Compound & Space group & Case & Method & Density of states within about 0.2 eV of the Fermi level [states/eV per atom] \\
\hline
Ru4Ir(10-11) & R-3m, #166 & 4.6 Å thick layer & LDA & 1.262 \\